First-principles data

With r2SCAN+rVV10, we obtain for GaN(10-10) whose top Ga and N atoms bear one F and one H respectively, with 3 F substituted for each of 6.1 N per nm² (0.99 nm² surface cell) a mean QTAIM (Bader) atomic charge of added F bonded to 2 Ga of -0.76 e and a d_F-Ga (avg.), added F bound to 2 Ga of 1.954 Å.